elementary step BHF* + * → BH* + F* on Mo(321) / RPBE//rev-vdW-DF2 / forward barrier Ea,fwd, referenced to the adsorbed reactant 0.33 eV
HfO2-covered, indium-terminated InAs(001), model's 5 In atoms bonded to three O and two As in the InAs in a stack / PBEsol on HSE06 geometries (remark: atoms' shifts narrowly missed their lab check; one small model of the interface) / average initial-state binding-energy shift ΔEB of the In 3d level from its mean in the interior of the InAs -0.31 eV / min ΔEB(In 3d, initial state) relative to the InAs interior mean -0.43 eV / max. initial-state In 3d CLS (vs. InAs-interior average) -0.16 eV
gas-phase reaction BCl2(NHMe) → BCl2 + NHMe / a collision-limit estimate on PBE0-D3(BJ) (remark: not checked against measurements) / log10 of the upper limit to the high-pressure-limit rate constant (s⁻¹) at 200 °C -39.2 / log10 of the upper limit to the high-pressure-limit rate constant (s⁻¹) at 300 °C -29.0 / log10 of the upper limit to the high-pressure-limit rate constant (s⁻¹) at 400 °C -21.9
2H-aluminum nitride, v(Al)-mediated Zr(Al) diffusion, path: the lowest for long-range travel, charge -2 / PBEsol (remark: not checked against measurements) / migration energy barrier 2.81 eV
an antiparallel bilayer of boron phosphide on WS2 in AbA Cb stacking, sites lettered from the bottom, anions in capitals, strained to a common lattice / LDA (remark: not checked against measurements) / energy relative to AbA Ba stacking -29.40 meV per unit cell / interlayer gap Δz between the interfacial atomic planes 3.194 Å / electrostatic potential jump from the vacuum below to the vacuum above 248.0 mV / wavenumber of the rigid-layer shear mode 30.9 cm-1 / interlayer breathing frequency ωLB in the rigid-layer model 56.7 cm-1
monoclinic hafnium oxide (space group P21/c), N(O)-Al(Hf) complex, charge +3, spin 1/2, on the O site with 3 Hf at a mean 2.08 Å, about C1 symmetry, nucleus: Al with 4 O at 1.81 to 1.89 Å and 1 N at 1.92 Å, part of the defect, 1.92 Å from the atom with the most spin / HSE06 (remark: the isotropic part lacks core polarization) / ²⁷Al isotropic hyperfine coupling constant 16.9 MHz / axial hyperfine coupling constant b of ²⁷Al with A∥ = a + 2b 4.00 MHz
the aqueous equilibrium [Si(H3SiO4)(OH)3] + H4SiO4 ⇌ [Si(H3SiO4)2(OH)2] + H2O, ligand, in any protonation state: silicate / ωB97M-V/C-PCM//B3LYP-D4 with no outer waters (remark: not checked against measurements, and ωB97M-V/SMD's mean absolute error on binding constants is 8.1 log units) / log Keq at 25 °C 1.5
ZnO (wurtzite), Mg content 16.7% of cation sites, film orientation (0001), +3% biaxial strain, Zn40Mg8O48 simulation cell, one quasi-random structure / HSE06 on r²SCAN+rVV10 geometries (remark: this method missed its lab check) / computed E_gap (counting any defect levels) 2.96 eV